Computed values

PbGeO2 in Cmc2_1
functional: HSE06@PBE
theoretical smallest direct gap: 2.632 eV

MgCdZnO3 in P3m1, -2% isotropic strain within the (11-20) plane
functional: GW (G0W0@PBE)
theoretical smallest direct gap: 2.496 eV

wurtzite zinc(II) selenide
functional: WC
theoretical smallest direct gap: 1.038 eV
experimental value: band gap 2.79 eV (hexagonal)

monoclinic nickel diphosphide
functional: PBEsol
theoretical smallest direct gap: 0.253 eV
experimental value: optical gap 0.73 eV (300 K, direct)

hafnium zirconate in Cmmm, ε_[001] = +0.8%, uniaxial
functional: GW (G0W0@PBE)
theoretical smallest direct gap: 5.247 eV

Al2PSb in R3m, -3% uniaxial strain along [0001], other dimensions held
functional: PBE
theoretical smallest direct gap: 0.420 eV

MoTe4Br in P-1, at 1 GPa
functional: LDA
theoretical smallest direct gap: 0.726 eV

InGa6AlN8 in Cm, ε_[100] = -3%, uniaxial
functional: LAK
theoretical smallest direct gap: 2.495 eV